According to HSE06 on r2SCAN geometries, an In atom (bonded to 5 O; 3.76 Å from the defect) at an O vacancy holding one H (charge -1; as H on metal; the missing O was bonded to 1 Ga and 2 Zn; nearest metals Zn at 1.6 Å, Ga at 1.7 Å, Zn at 2.1 Å, Zn at 2.8 Å and Zn at 3.7 Å) in InGaZnO4 in a low-density amorphous state at 5.24 g/cm³ (remark: such values missed their lab check, which had only other elements; a learned potential made the glass; it may ionize in a larger cell; metals trap two of the electrons, and in HSE06 such forms are almost never as stable as charge +1) has an indium-115 quadrupolar coupling C_Q of -210 MHz. According to ωB97M-V//ωB97X-D3(BJ), the gas-phase dissociative ionization e⁻ + BH(NH3) → BH⁺ + NH3 + 2 e⁻ (remark: not checked against measurements; a ground state's spin is unsure) has a 0 K thermochemical threshold energy of 10.41 eV. According to binary-encounter-Bethe (BEB) theory on Hartree-Fock orbitals with an ωB97M-V threshold, gaseous SiH4 (name: silane) has a maximum total electron ionization cross section σ_max of 5.17 Å². According to r2SCAN+rVV10, a free-standing (100) slab of nonpolar orthorhombic (Pbcn) HfO2 with 8 cation layers (pristine surface, indexed using lattice parameters 4.9, 5.7 and 5.2 Å) (remark: not checked against measurements) has a mean Bader charge of the cations in cation layer 1, counted inward from the surface and averaged over the two faces of 2.54 e, a mean Bader charge of the cations in cation layer 2, counted inward from the surface and averaged over the two faces of 2.66 e, a mean Bader charge of the cations in cation layer 3, counted inward from the surface and averaged over the two faces of 2.67 e and a mean Bader charge of the cations in cation layer 4, counted inward from the surface and averaged over the two faces of 2.67 e. According to transition-state theory on r2SCAN+rVV10, the etch step (*O)3SnF + HF(g) → (*O)2SnF2···*OH (HF adding across the Sn-O back bond; Sn in place of the reacting Si atom) on (101)-oriented α-cristobalite SiO2 with 4.9 single surface silanol groups per square nanometer (1.63 nm² surface cell) (remark: this method missed its lab check on barriers) has a log10(r/s⁻¹) for barrier crossing per vacant site from the gas at 1 Torr and 600 °C of 4.8. At the PBE0-D3(BJ)/SMD//B3LYP-D4 level, the wet-etch step in which HF and H3O⁺ in water jointly break the Ge-Si bond of the SiGe cluster model Ge(SiH3)(OH)2-SiH3 (microsolvated by 3 additional H2O, c(preassociated etchant) = 1 mol/L, associative path) (remark: this method missed its lab check; ωB97M-V's barriers for Ge and SiGe are far above those from measured etch rates) shows a Gibbs free energy of activation ΔG‡ at 25 °C for the greatest climb from the reactants or any previously reached minimum of 158.2 kJ/mol and a decadic logarithm of the Eyring–Polanyi rate per bond in s⁻¹ at 25 °C with the pre-formed etchant complex at 1 mol dm⁻³ of -14.9. At the PBE0-D3(BJ) level, the gas-phase reaction AsCl2(NEt2) → AsCl2 + NEt2 shows a R(As-N_LG) in the reactant, LG = leaving group of 1.796 Å, a sum of Wiberg-Mayer bond orders to the leaving ligand of 1.02, a k_rel (relaxed force constant) of the bond undergoing dissociation of 341 N/m, a net charge on the dissociating ligand in the undissociated reactant from Bader analysis of -0.40 e and an electronic bond dissociation energy without fragment relaxation of 273 kJ/mol. At the r2SCAN meta-GGA level, the B_i defect in C (Fd-3m, cubic) (ground-state configuration in each charge state) (remark: a doubtful state) shows a V_rel (q = 0) of 11.7 Å³, a lower bound over defect orientations of the formation energy change per unit tensile biaxial strain in the (001) plane, defect charge 0 of -710 meV/%, a max. slope of formation energy vs. (001) biaxial tensile strain across orientational variants of the defect, charge 0 of -338 meV/%, a strain derivative of the defect formation energy for uniaxial stress along [110] (tensile strain positive), charge state 0, minimum over defect orientations of -490 meV/% and a highest slope of formation energy vs. tensile strain among defect orientations, uniaxial stress along [110], charge 0 of -147 meV/%. According to DD-PBE0 on HSE06 geometries, Mn on Si's site in 4H-SiC (P63mc) (4H polytype, charge 0, spin 3/2, on the hexagonal site of Si, about C3v symmetry, nucleus: C with 4 Si at 1.87 to 1.89 Å, 4.76 Å from the atom with the most spin, mean of 3 alike) (remark: may be spin-contaminated) has an isotropic ¹³C hyperfine coupling constant of 2.00 MHz, a ¹³C anisotropic hyperfine parameter b (A∥ = a + 2b) of 0.33 MHz and a net spin within the atom's Voronoi cell of 0.006 electrons. According to r2SCAN+rVV10, the reaction SiH3(NSi2H6) → SiH2(NSi2H6)* + H* at a full inhibitor layer of aniline (bound by aniline → C6H6N* + ½ H2; 2.0 per nm²), less one molecule per cell, on W(110) (clean surface) (1.48 nm² supercell) has a d(Si–H) of the reacting pair at the TS of 2.02 Å, a d(Si–W) of the reacting pair at the TS of 2.52 Å and a d(H–W) of the reacting pair at the TS of 1.78 Å. According to r2SCAN+rVV10, the reaction SiH3(g) + H* → SiH4(g) (abstraction by a radical) at a surface Ge atom on H-covered Ge(110) (1.36 nm² surface cell) (remark: this method missed its lab check on barriers; no saddle was found; the barrier from the intact adsorbed state is unknown) has a forward barrier from the beginning of the reaction path of 0.00 eV and an E_a,overall incl. desorption (largest energy increase from any state to a later one) of 0.15 eV. According to harmonic transition-state theory on RPBE//rev-vdW-DF2, the dissociation of adsorbed CH3NH2 into adsorbed CH3NH and H on Ru(10-15) has a log10 of the forward rate constant in s⁻¹ at 200 °C of 4.6, a log10 of the forward rate constant in s⁻¹ at 300 °C of 6.1, a log10 of the forward rate constant in s⁻¹ at 400 °C of 7.1, a log10 k_b (s⁻¹ per site, unit coverages) at 300 °C of 1.0 and a log₁₀ of the surface reaction probability per collision from the gas phase at 300 °C of -3.2. At the r2SCAN+rVV10//rev-vdW-DF2 level, CH2C(CH)CH* → CH2CCH* + CH* on Ru/Si-terminated RuSi(110) with the CsCl structure (remark: not checked against measurements) shows an energy of reaction with all species adsorbed separately of 0.33 eV. According to r2SCAN+rVV10, one Kr atom in hydrogenated amorphous silicon carbonitride (a-SiCN:H, 21 at.% H, Si46N32C26H28 cell) (at the saddle point in the ring of 6 Si, 3 C and 3 N atoms forming one cell's bottleneck, centered 0.7 Å from the closest atom of the undeformed glass, with a closest contact of 2.34 Å between Kr and H) (remark: the glass is a bond-switching model; bonds of the glass change) has a Bader topological charge of Kr of -0.04 e, a max. atomic displ. (host atoms) of 1.67 Å, an energy cost of deforming the glass of 2.83 eV and a strain energy remaining after removal of the gas of 1.32 eV. At the RPBE//rev-vdW-DF2 level, the reaction Ir(CH2CHCH2)* + O* → Ir(CH2CHCH)* + OH* on Ir(211) (remark: this method puts whole depositions too far uphill) shows an energy of reaction with all species adsorbed separately of 0.11 eV. At the LAK on r2SCAN geometries level, an O atom (bonded to 1 In and 4 Zn; 3.68 Å from the defect) at interstitial H (charge +1; as a hydroxyl; nearest metals Zn at 2.2 Å, Zn at 2.3 Å, In at 2.7 Å, In at 2.8 Å and Zn at 2.9 Å) in a-In-Zn-O (cation ratio In:Zn = 1:3) (remark: such values missed their lab check; a learned potential made the glass) shows a ¹⁷O NMR quadrupolar coupling parameter C_Q of -1.87 MHz. According to transition-state theory on HSE06-D3(BJ)//r2SCAN+rVV10, bis(cyclopentadienyl)dihydridomolybdenum adsorbed on a full inhibitor layer of aniline (bound by aniline + OH* → C6H6N* + H2O; 4.5 per nm²), less one molecule per cell, on amorphous Al2O3 with 7.2 OH per nm² (1.11 nm² cell, gas at 10 Pa) (remark: not checked against measurements; one patch of a glass that a learned potential made; the slab has a lower form; with estimated vibrations) has a log10 of the equilibrium fractional coverage of the molecular (non-dissociated) precursor state at 250 °C, ignoring its reactions of -6.6. At the rev-vdW-DF2 level, the reaction N2H4* → 2 NH2* on Mo(110) precovered with 7.1 F per nm² (1.12 nm² cell) (remark: this method missed its lab check on clean surfaces' barriers; the layer rearranges into a higher form than its reference, and a lower one may exist; any barrier to entering the layer is left out) shows a saddle-point energy with respect to the gaseous reactant of -1.34 eV. According to PBE0-D3(BJ)/SMD//B3LYP-D4, the H3O⁺-assisted cleavage of the Si–N bond of Si(NH2)3-NH2 (a Si3N4 model cluster) by HF in water (microsolvated by 3 additional H2O, c(preassociated etchant) = 1 mol/L, associative path) (remark: this method missed its lab check) has a Gibbs free energy of the third intermediate (adduct) relative to the separated reactants at 25 °C of -118.4 kJ/mol, a G_rel of the 4th intermediate (adduct, 25 °C, separated reactants as reference) of -111.1 kJ/mol, a ΔG‡ of TS4 measured from the separated reactants (Si–F bond-forming step, 25 °C) of -80.2 kJ/mol, a free energy of intermediate 5 (adduct) at 25 °C with respect to the separated reactants of -155.9 kJ/mol, a Gibbs energy at 25 °C of the sixth reaction intermediate (adduct) minus that of the separated reactants of -157.2 kJ/mol and a ΔG(TS5, Si-N breaking) at 25 °C relative to separated reactants of -127.0 kJ/mol. At the RPBE//rev-vdW-DF2 level, the reaction Ti(N(CH3)2)2Cl* + AlH3Cl* → TiH(N(CH3)2)2Cl* + AlH2Cl* on Al-terminated γ-TiAl(110) (remark: a bond is so stretched that an adsorbate may be little more than its pieces) shows an activation energy relative to the separately adsorbed reactants of 0.38 eV. At the r2SCAN+rVV10 level, wurtzite GaN with In on 8.33% of the cation sites ((0001) film at +3% biaxial strain, one quasi-random Ga44In4N48 cell, single domain) (remark: not checked against measurements) shows an e33 of 1.22 C/m², an e31 of -0.18 C/m², an e15 of -0.16 C/m² and an e31,f piezoelectric coefficient of a substrate-clamped film of -0.51 C/m². At the transition-state theory on r2SCAN+rVV10 level, a single Au adatom at an A step (with a square microfacet) of Al(111) (remark: this method missed its lab check on barriers) shows a jump rate per path over the step edge to the lower terrace at 25 °C of 3.9e+08 s⁻¹, a jump rate per path over the step edge to the lower terrace at 100 °C of 2.1e+09 s⁻¹, a jump rate per path over the step edge to the lower terrace at 250 °C of 1.4e+10 s⁻¹ and a jump rate per path over the step edge to the lower terrace at 400 °C of 4e+10 s⁻¹. At the r2SCAN meta-GGA level, Hf0.5Zr0.5O2 (Pca2₁) doped with C at 3.12% of the cation sublattice (stress-free, one Zr16Hf15CO64 SQS, monodomain, 1 = long axis, 3 = polarization direction with fluorite as the nonpolar reference) (remark: not checked against measurements) shows a C11 of 349 GPa, a C22 of 378 GPa, a C33 of 382 GPa, a C23 of 126 GPa, a C13 of 105 GPa and a C12 of 131 GPa. According to r2SCAN+rVV10, O-deficient orthorhombic Pca2_1 ZrO2 with uncompensated vacancies on 3.12% of the O sites (0% biaxially strained (111) film, modeled with a cell of Zr32O62) has a ρ of 6.014 g/cc and an effective polar-mode frequency of 313 1/cm.